DFT results

[r²SCAN and HSE06] hexagonal GaMnS7Y3 (No. 173): wavenumber ν̃ of the most intense IR line = 196 cm^-1, infrared intensity I_IR of the strongest IR-active phonon = 1166 km/mol, total IR intensity = 6094 km/mol, wavenumber of the highest-lying longitudinal polar phonon = 404 cm^-1
[r²SCAN+rVV10 and r²SCAN] Sr4SbAsO (I4mm): wavenumber ν̃ of the most intense IR line = 331 cm^-1, infrared intensity I_IR of the strongest IR-active phonon = 1307 km/mol, total IR intensity = 3069 km/mol, wavenumber of the highest-lying longitudinal polar phonon = 369 cm^-1
[r²SCAN+rVV10 and r²SCAN] monoclinic Ba3Cs2Cu2S10Sb2 (No. 12): wavenumber ν̃ of the most intense IR line = 316 cm^-1, infrared intensity I_IR of the strongest IR-active phonon = 654 km/mol, total IR intensity = 3798 km/mol, wavenumber of the highest-lying longitudinal polar phonon = 421 cm^-1
[DFT (r2SCAN)] cubic RhSnV (No. 216): wavenumber ν̃ of the most intense IR line = 227 cm^-1, infrared intensity I_IR of the strongest IR-active phonon = 1692 km/mol, total IR intensity = 2265 km/mol, wavenumber of the highest-lying longitudinal polar phonon = 270 cm^-1